Compound	Symmetry	Case	Theory	EA [eV]
Cs2AgRhF6(110)	Fm-3m	film 6.2 angstroms in thickness	HSE06	3.1
Bi2S2Se	R-3m	two-dimensional structure, 2 monolayers	TASK	4.7